Calculated properties

Within rev-vdW-DF2, an ordered monolayer of the phosphonic acid C8H19O3P (R-PO(OH)2 → RPO3H* + H*, R = octyl, H* on a surface anion) on clean GaN(10$\bar{1}$0) (molecular coverage 3.04 nm⁻², 1 per periodic cell) (remark: this kind of calculation missed its lab check; protons moved, so the layer isn't quite the equation's product) is found to have a monolayer thickness d between the uppermost atoms of the uncoated substrate and of the molecules, neglecting H of 8.8 Å.

Within rev-vdW-DF2//r2SCAN+rVV10, the reaction H* + H* → H2(g) (recombinative desorption) at two bonded surface atoms (Ga-H and As-H) on otherwise clean GaAs(110) at ε$_{∥}$ = −1.5% (cell cross-section 1.31 nm² parallel to the surface) (remark: not checked against measurements) is found to have a reaction energy to the separated products of -0.03 eV, a pre-desorption reaction energy (to adsorbed products) of -0.07 eV and a product desorption energy of 0.04 eV.

Within r²SCAN, the (10$\bar{1}$0) face of LN (LiNbO$_{3}$) (R3c, rhombohedral) (LiNbO$_{3}$ prototype, 13.3 Å thick slab, 1 × 1 surface cell, relaxed, planar cut between layers spaced 1.13 Å, both terminations O) (remark: a lower magnetic state may have been missed; a lower structure may be missing; may depend on the slab's thickness; on a k-mesh that may miss the band edges) is found to have a calculated slab E$_{g}$ (incl. surface states) of 3.56 eV.

An O atom (neighbours Ga at 1.80 Å (which has 4 O), Ga at 1.86 Å (4 O), In at 2.22 Å (5 O)) in amorphous In-Ga oxide (In:Ga = 1:2) (defect-free, quenched sample 8) was studied in HSE06 ΔSCF on r2SCAN geometries (remark: not checked against measurements; a learned potential made the glass), where its O 1s core-level shift (CLS) from the mean O binding energy in the pristine film equals -0.21 eV.

H_i in a-In-La-O (In:La = 5:1) (electron chemical potential at the CBM, 8 sampled sites that can bind excess electrons) was studied in HSE06 (relaxed in HSE06) (remark: a learned potential made the glass; not checked against measurements), where its percentage of sites with q = +1 as the lowest-energy charge state equals 100 %.

The point defect Ar$_\text{i}$ in lead zirconate titanate 50/50 (Pb$_{2}$ZrTiO$_{6}$) (R3m, rhombohedral) was studied in HSE06 (remark: a lower state may be missing; the carriers may be the host's own; the host's gap is unsure; the guest may have taken a host atom's site; this method missed its lab check), where its transition level ε(+2/0) measured from the VBM equals 1.61 eV and its transition level ε(+2/0) measured down from the CBM equals 2.31 eV.

Diffusion of interstitial Ti in hexagonal germanium oxide (path: the lowest for long-range travel, charge +2) was studied in r²SCAN (remark: not checked against measurements), where its ΔP$_{min}$, lowest principal value of the transition-state elastic dipole tensor less the orientational average of the ground-state one (P > 0 for expansion) equals -7.7 eV, its intermediate principal value of the saddle-point elastic dipole tensor relative to the orientation-averaged ground state (positive = expansive) equals -4.5 eV and its highest principal value of the activation elastic dipole tensor (saddle point minus orientation-averaged ground state, positive for expansion) equals 3.6 eV.

A nearest-neighbor V$_\text{O}$–Y$_\text{Zr}$ pair in hafnium zirconate (HfZrO$_{4}$) (Pc, monoclinic) (polar orthorhombic phase, Hf and Zr in alternate (001) planes, charge 0, spin 1/2, on the O site with 1 Hf and 2 Zr at a mean 2.11 Å, about C1 symmetry, nucleus: Zr with 6 O at 2.01 to 2.25 Å, 3.59 Å from the atom with the most spin) was studied in PBEsol on HSE06 geometries (remark: the isotropic part is numerically unsure by about 3 MHz; the isotropic part lacks core polarization), where its a$_{iso}$(⁹¹Zr) equals -38.7 MHz.

Within HSE06+D3(BJ)//r2SCAN+rVV10, a 6-atom Co cluster on β-Si3N4(10-10) with 4.5 NH2 and 4.5 NH per nm² (unreacted with the surface) (remark: the same calculation in r2SCAN+rVV10 missed its lab check; may include a change of the surface itself; an atom lies within the surface; the program warned about an electronic state; the flat form isn't level) is found to have an energy difference between heaped or upright and flat-lying structures (former minus latter) of -1.00 eV.

Vanadium (V, which isn't a vacancy) on Ga's site in β-Ga2O3 (C2/m) (charge 0, spin 1, on the Ga site with 6 O at a mean 2.00 Å, about Cs symmetry, nucleus: O with 2 Ga at 1.83 to 1.94 Å and 1 V at 1.98 Å, 1.98 Å from the atom with the most spin, mean of 2 alike) was studied in r2SCAN on HSE06 geometries, where its quadrupolar coupling constant χ of oxygen-17 equals 4.01 MHz and its Voronoi atomic spin population ρ equals 0.026 electrons.

Within r2SCAN+rVV10, the band of the bend of OH bonded to two Al (mixed with the bend of OH bonded to two Al and Mo; the 2nd highest in wavenumber of 3 such; 5 modes per cell) at the reacting site after the step O-H* + O-MoF5* → (O)2MoF4* + HF (earlier: MoF6 binds at O-H and loses F as HF) on hydroxylated α-Al2O3(0001), with 15.3 bridging OH per nm² (1.4 nm² cell) (remark: such values missed their lab check in r2SCAN+rVV10; the product may have lower forms) is found to have a harmonic wave number of the lowest-energy mode in the band of 864 1/cm, a highest harmonic frequency in the band of 962 1/cm, a harmonic vibrational frequency for an electric field normal to the surface of 919 1/cm and a harmonic wavenumber for an electric field parallel to the surface of 930 1/cm.

Within r²SCAN, indium(III) nitride (InN) (P6$_{3}$mc, hexagonal) (wurtzite, (10$\bar{1}$0)[$\bar{1}$2$\bar{1}$0] shear, all other stress components relaxed) is found to have a lowest vibrational frequency of a small supercell strained 21% in shear (rigid translations removed, imaginary shown as negative) of 1.79 THz.